compound, symmetry, case, method, result
GeSn2ZnO4, Imm2, at 3 GPa, rev-vdW-DF2, calculated minimum vertical band gap 1.634 eV
CrZn2Ge2, #44, -, PBE, density of states N(E) averaged over approximately E_F ± 0.2 eV 0.331 states/eV per atom; DOS spin polarization near E_F -26.90 %; maximum site-projected spin moment 1.980 μB
SnTh2, #140, -, PET-MAD-S 1.6 (machine-learned potential), elastic stiffness constant C44 41.54 GPa; polycrystalline Poisson's ratio ν (Hill average) 0.321; polycrystalline longitudinal sound velocity 3.046 km/s; transverse wave speed c_T in a polycrystalline solid 1.562 km/s; elastic Debye temperature θ_D 166.8 K
AuCoFeCu, #25, ε_biax = -1.6% in the (001) plane, PBE, density of states N(E) averaged over approximately E_F ± 0.2 eV 0.603 states/eV per atom; average v_F 4.214 10⁵ m/s; DOS spin polarization near E_F -45.65 %; maximum site-projected spin moment 2.829 μB; E_strained − E_unstrained 0.528 meV/atom; mean in-plane stress σ_∥ (positive = tensile) -0.339 GPa
Pb5Se2Te3, C2/m, -0.5% biaxial strain in the (001) plane, PBEsol, lattice parameter a 14.02 angstrom; cell parameter along the b axis 6.296 angstrom; c-axis lattice parameter 9.975 angstrom; theoretical density 8.386 g/cm³; average distance from each atom to its closest neighbor 3.079 angstrom; d_min(Te–first shell) 3.148 angstrom
rubidium tetrachloropalladate(II), #123, -, r2SCAN, calculated minimum vertical band gap 1.885 eV
orthorhombic zinc monoantimonide, -, "ε_[100] = -2%, uniaxial", r2SCAN, E_strained − E_unstrained 2.587 meV/atom; uniaxial stress (tension positive) -1.714 GPa
Zn4Cd4S7Se, #156, -, r²SCAN+D3(BJ), volume 22.5 Å³ per atom
ScGe2SbTe5, #156, -, LDA, E_f -0.41 eV atom⁻¹
CoTiSi, #62, lattice parameters set to VCoSi values, PBE, calculated VBM–CBM gap 0.00 eV
Zn5Si, #155, -, PBE, theoretical density 5.979 g/cm³; average distance from each atom to its closest neighbor 2.596 angstrom; lattice parameter a 4.458 angstrom; c-axis lattice parameter 17.19 angstrom; avg. NN distance at the Si site (6 neighbors) 2.630 angstrom
GaAlP2, P-4m2, "+1% biaxial strain in the (001) plane, other dimensions held", revPBE, hole effective mass (harmonic mean over directions) 0.271 mₑ
MnTaP2, P-3m1, -, LDA, density of states N(E) averaged over approximately E_F ± 0.2 eV 0.587 states/eV per atom; average v_F 3.109 10⁵ m/s; DOS spin polarization near E_F -7.31 %; maximum site-projected spin moment 1.789 μB
MgZnO2, Pmn21, -, r2SCAN, volume 11.8 Å³ per atom
ZrSrCO, #156, -, PBEsol, min. optical phonon freq. at Γ (imag. as negative) 115.0 cm-1
MoVSn2Se8, Pm, "+1.6% biaxial strain in the (001) plane, other dimensions held", LDA, density of states N(E) averaged over approximately E_F ± 0.4 eV 0.454 states/eV per atom